First-principles data

At the HSE (33% exact exchange) with charged-cell correction level, Tl-doped SnO (10^17.5 cm⁻³) grown at 450 °C with an anion share of 1 shows an acceptor level E_A of 0.0606 eV.